First-principles data

compound  space group  system  method  transition-state chromium magnetic moment [μB]  relaxation volume ΔV_rel at the transition state [Å³]  shortest Cr–Zr separation in the transition-state geometry [Å]
Zr  P63/mmc  Cr migration by the interstitial mechanism  r2SCAN meta-GGA  0  13.3  2.44